Computed values

[rev-vdW-DF2] an adlayer of C2H5 on W(110), 1.14 nm² cell: work function at an adsorbate density of 8.8 nm⁻² = 3.40 eV, mean Bader partial charge summed over each adsorbate, at 8.8 adsorbates per square nanometer = -0.47 e
[HSE06] MnP-type PdGe (Pnma), r2SCAN structure, axes b < a < c: a-axis ρ₀λ figure of merit in the constant-mean-free-path approximation = 12.9 ×10⁻¹⁶ Ω m², b-axis ρ₀λ figure of merit in the constant-mean-free-path approximation = 14.1 ×10⁻¹⁶ Ω m², ρ₀λ product along c (constant mean free path approximation) = 19.4 ×10⁻¹⁶ Ω m², ρλ (constant λ, from direction-averaged σ) = 15.0 ×10⁻¹⁶ Ω m²
[transition-state theory on optB88-vdW//r2SCAN+rVV10] amorphous SiO2 with 4.1 OH per nm², reaction O-H* + MoOF4 → O-MoF4(OH)*, 1.45 nm² cell, gas at 10 Pa (remark: r2SCAN+rVV10 missed its lab check on sticking probabilities; one patch of a glass that a learned potential made; the slab has a lower form; with estimated vibrations): log10(k/s⁻¹) from the adsorbed state at 250 °C = 7.1
[r²SCAN] amorphous InGaZnO4 of low density (5.24 g/cm³), O atom (bonded to 2 In and 2 Zn; 3.60 Å from the defect) at an O vacancy holding two H (charge 0; as two H on metals; the missing O was bonded to 2 Ga and 1 Zn; nearest metals Zn at 1.7 Å, Ga at 2.0 Å, Ga at 2.7 Å, Zn at 2.8 Å and Zn at 3.5 Å) (remark: not checked against measurements; a learned potential made the glass; includes a lasting rearrangement of the glass; with the core hole its sign may differ): O 1s BE shift (initial state only) vs. mean O BE of the defect-free film = 0.33 eV, O 1s binding energy shift in the initial-state approximation, relative to the same atom without the defect = 0.21 eV